{"formula": "aqueous half-reaction [CuF3(H2O)3]⁻ + e⁻ ⇌ [CuF3]²⁻ + 3 H2O", "xc": "PBE0-D3(BJ)/SMD//B3LYP-D4 with 12 explicit outer waters", "remark": "the method's mean absolute error on like measurements is 0.19 V; a species may have a lower form", "standard reduction potential vs. SHE [V]": -0.07}
{"formula": "free-standing (011) slab of polar orthorhombic (Pca21) ZrO2 with 8 cation layers", "case": "polar along c, each face carrying 5 H2O per 38 Å² surface cell", "xc": "r2SCAN on r2SCAN+rVV10 geometries", "remark": "not checked against measurements; some molecules are loosely bound and turn easily; sensitive to the arrangement of H", "E_vac at the face with positive polarisation charge referenced to E_vac at the face with negative polarisation charge [eV]": -2.07}
{"formula": "elementary step CHCHCHCH(CH)O* + O* → CHCHCHCH(C)O* + OH* on Mo(111)", "xc": "RPBE//rev-vdW-DF2", "remark": "not checked against measurements", "ΔE_rxn (species adsorbed separately) [eV]": -0.29}
{"formula": "initially bare α-Al2O3(0001), after adsorbing 5.1 HCl per nm²", "case": "1.37 nm² cell", "xc": "RPBE//r2SCAN+rVV10", "vacuum potential energy step change from the unmodified surface, relative to the deep-slab potential [eV]": 2.53}
{"formula": "amorphous In-Ga-Zn oxide (In:Ga:Zn = 3:1:1)", "case": "O atom (bonded to 1 Ga and 2 Zn; 2.97 Å from the defect) at an O vacancy (charge +2; the missing O was bonded to 2 In and 1 Zn; nearest metals In at 2.6 Å, In at 2.6 Å, Zn at 2.9 Å, Ga at 3.1 Å and In at 3.5 Å)", "xc": "HSE06 on r2SCAN geometries", "remark": "such values missed their lab check; a learned potential made the glass; includes a lasting rearrangement of the glass; the sign means little, as η is near 1", "¹⁷O QCC (C_Q) [MHz]": -4.54}
{"formula": "β-Ga2O3", "case": "oxygen self-interstitial (O_i), charge -1, spin 1/2, about Ci symmetry, nucleus: Ga with 6 O at 1.87 to 2.11 Å, 3.43 Å from the atom with the most spin, mean of 2 alike", "xc": "DD-PBE0 on HSE06 geometries", "remark": "this charge is never the stable one; the isotropic part lacks core polarization", "A_iso(⁶⁹Ga) [MHz]": -18.0, "dipolar hyperfine coupling T(⁶⁹Ga) (A∥ = A_iso + 2T) [MHz]": 0.85}
{"formula": "free-standing HfO2 slab (parent phase: monoclinic P21/c, orientation: (-111), cation layers: 6)", "case": "bare, defects per 44 Å²: 2 Gd on Hf and 1 V_O, dopant position: cation layer 2 (surface = 1)", "xc": "PBEsol on r2SCAN+rVV10 geometries", "remark": "the same calculation in r2SCAN+rVV10 missed its lab check", "segregation energy relative to the film center (negative if favorable) [eV per Gd]": -0.347}
{"formula": "Ir", "sg": "Fm-3m, No. 225", "case": "He–vacancy complex", "xc": "PBEsol on rescaled r2SCAN geometries", "remark": "not checked against measurements", "log₁₀(N_vac/N_host) for a trapped He fraction of 0.5 at T = 100 °C": -66.7, "log₁₀(N_vac/N_host) for a trapped He fraction of 0.5 at T = 400 °C": -36.4, "log₁₀(N_vac/N_host) for a trapped He fraction of 0.5 at T = 800 °C": -22.4}
{"formula": "amorphous mixed oxide of indium, gallium and zinc in the atomic proportions 1:1:2", "case": "O atom (bonded to 1 In and 3 Zn at 1.94 to 2.25 Å), quenched, defect-free, sample ID 1", "xc": "HSE06 on r2SCAN geometries", "remark": "such values missed their lab check; a learned potential made the glass", "¹⁷O QCC (C_Q) [MHz]": 0.90}
{"formula": "electron-attachment-induced fragmentation of gaseous Y(NH2) into NH2⁻ and a neutral yttrium atom", "xc": "r2SCAN-D4//ωB97X-D3(BJ)", "remark": "not checked against measurements; an atom's spin-orbit lowering may be too small", "thermochemical reaction threshold ΔE(0 K) [eV]": 3.38}
{"formula": "Mg + Ir system (two neutral atoms in free space)", "case": "lowest state found, head-on (180° c.m. scattering), c.m. energies", "xc": "scalar-relativistic MP2", "remark": "not checked against measurements; lacks spin-orbit coupling, which matters here", "distance of closest approach at 10 eV [Å]": 1.531, "distance of closest approach at 30 eV [Å]": 1.285, "distance of closest approach at 100 eV [Å]": 1.016}
{"formula": "Ti at the coincidence interface of Ru(0001) with Ti-terminated TiN(111)", "case": "1.01 nm² of interface per solute atom, surface cell ratio 16:13, relative rotation 13.9°, residual TiN strain 0.3% / 0.3%", "xc": "r²SCAN", "remark": "this method missed its lab check; an idealized interface, with no sites tried inside the TiN; the conductor would break within itself first", "Rice-Wang change in work of separation per solute atom, solute on the Ru fracture surface (negative if embrittling) [eV]": -0.39, "ΔW_sep per unit area, solute staying with the Ru slab on separation [J m-2]": -0.06}
{"formula": "SiMe2(NMe2)2 adsorbed on Si0.5Ge0.5(100), with OH on each dimer's Si and H on its Ge, on alternate sides of the row", "case": "molecular adsorbate, areal density 0.82 nm⁻²", "xc": "r2SCAN+rVV10", "remark": "one random arrangement of the alloy", "deformation energy of the surface [eV]": 0.16, "energy cost of distorting the adsorbate from its free geometry to its adsorbed geometry [eV]": 0.08, "interaction energy of the strained adsorbate and surface in the distortion/interaction analysis [eV]": -1.13, "dispersion component of the adsorption energy from the nonlocal correlation functional [eV]": -0.40}
{"formula": "the gas-phase dissociation RhCl(CO)2⁺ → Rh(CO)2 + Cl⁺", "xc": "ωB97M-V//ωB97X-D3(BJ)", "remark": "not checked against measurements", "fragmentation energy at 0 K [eV]": 7.49}
{"formula": "gaseous Zr(NH2)(NMe2)", "case": "name: amido(dimethylamido)zirconium", "xc": "CCSD(T)//ωB97X-D3(BJ)", "remark": "not checked against measurements", "vertical detachment energy of the anion [eV]": 0.66}
{"formula": "Mo3Si", "sg": "Pm-3n, No. 223", "case": "H bound to the Mo vacancy", "xc": "PBEsol on rescaled r2SCAN geometries", "remark": "not checked against measurements", "log₁₀(N_vac/N_host) for a trapped H fraction of 0.5 at T = 100 °C": -15.4, "log₁₀(N_vac/N_host) for a trapped H fraction of 0.5 at T = 400 °C": -8.6, "log₁₀(N_vac/N_host) for a trapped H fraction of 0.5 at T = 800 °C": -5.4}